an Ag₄Zn₃Zr₂(001) slab [#69] (20.1 Å film) was studied in TASK, where its work function equals 4.10 eV.
a CoMoTiV(110) slab [#216] (8.4 Å film) was studied in DFT (LDA), where its work function equals 4.88 eV.
Within DFT (r2SCAN), an Al₂Co₃Si(110) slab [#123] (3.9 Å film) is found to have a work function of 4.65 eV.
Within DFT-PBEsol, a Ga₆Ni₅(001) slab [#71] (11.9 Å film) is found to have a work function of 4.75 eV.
Within DFT-PBEsol, a MoSiTa(010) slab [#46] (9.0 Å film) is found to have a work function of 4.06 eV.
A (100) film of CaAu2GaAl (about 8 Å thick) was studied in DFT-PBEsol, where its work function equals 3.98 eV.
A (101̄0)-oriented film of CuSe₂ (about 10 Å thick, with S for the outermost Se) was studied in DFT (r2SCAN), where its work function equals 5.34 eV.
Within DFT (r2SCAN), a (100)-oriented film of InNSr (about 10 Å thick (on the ordered crystal's own axes)) is found to have a work function of 3.00 eV.
Within hybrid DFT (HSE06), a Ga₄MgYb(112̄0) slab [#187] (4.4 Å film) (remark: doubtful: the cells may differ in a second way, such as a distortion that only some of them made, so their differences needn't come from the stated change) is found to have a work function of 3.87 eV.
Within DFT-PBEsol, an Ag₃Cu(100) slab [#129] (5.7 Å film) is found to have a work function of 4.38 eV.
an AgW₇(100) slab [#65] (7.9 Å film) was studied in rev-vdW-DF2, where its work function equals 4.38 eV.
an AgNi₃Sn₃(010) slab [#8] (8.2 Å film) was studied in HISS, where its work function equals 4.50 eV.
Within hybrid DFT (HSE06), a (101̄0)-oriented film of C₂MoV (about 10 Å thick) is found to have a work function of 4.61 eV.
Within TASK, a Co₃Ge₂Zn₂(0001) slab [#166] (6.4 Å film) is found to have a work function of 3.54 eV.
The (100) surface of Cu2BSe3 [Cmc21] (5.5 Å film) was studied in DFT (r2SCAN), where its work function equals 5.39 eV.
The (100) surface of V5Al2 [C2/m] (4.6 Å film) was studied in hybrid DFT (HSE06), where its work function equals 3.82 eV.
Within DFT-PBEsol, a (110)-oriented film of Nb₄PtTa₅ (about 9 Å thick ({110} on the underlying cubic axes), with Zr for the outermost Nb) is found to have a work function of 4.34 eV.
A sheet of Ta5Te2 was studied in r²SCAN+SOC, where its work function equals 3.78 eV.
The (110) surface of HfZrMoIr [F-43m] (9.2 Å film) was studied in DFT-PBEsol, where its work function equals 4.36 eV.
Within r²SCAN+SOC, an AuInY(101̄0) slab [#189] (6.6 Å film) is found to have a work function of 3.46 eV.
Within hybrid DFT (HSE06), a Pb substitutional on Sb (PbSb) (site 2 of 4) in a sheet of ordered Sb₂Se₁.₅Te₁.₅ (1 in 8) (remark: doubtful) is found to have a work function of 5.46 eV.
Within optB88-vdW, a NSr(001) slab [#12] (13.3 Å film) is found to have a work function of 1.86 eV.
Within HISS, a Cu₅Pt₄(100) slab [#139] (15.8 Å film) is found to have a work function of 4.76 eV.
Within DFT-PBEsol, an Al₃Ru₄W(100) slab [#139] (10.6 Å film) is found to have a work function of 4.96 eV.
a NiPSc(010) slab [#62] (7.4 Å film) was studied in AM05, where its work function equals 3.61 eV.
A two-dimensional (2D) nanosheet of C₁₂Ca [#191] (2 layers) was studied in SCAN+rVV10, where its work function equals 3.53 eV.
Within DFT-PBEsol, a Pd₅Sn(010) slab [#12] (8.0 Å film) is found to have a work function of 4.93 eV.
a CrIrMnSi(110) slab [#216] (8.2 Å film) was studied in hybrid DFT (HSE06) (remark: doubtful), where its work function equals 4.64 eV.
The (100) surface of Hf2MoZn2 [Cmmm] (3.6 Å film) was studied in BEEF-vdW, where its work function equals 3.71 eV.
an AgBi₂CuIn₂(110) slab [#22] (4.8 Å film) was studied in DFT (r2SCAN) (remark: doubtful), where its work function equals 4.08 eV.
Within rev-vdW-DF2, a BiIn₂Sr(100) slab [#59] (9.7 Å film) is found to have a work function of 3.68 eV.
Within DFT-PBEsol, a Co₂Ir(001) slab [#12] (5.8 Å film) is found to have a work function of 5.39 eV.